Simulation summary

Q: What does r2SCAN+rVV10 give for InBrCl4 (space group C2/c)?
A: The average In Bader charge is 1.73 e, the average Br Bader charge is 0.19 e and the average Cl Bader charge is -0.48 e.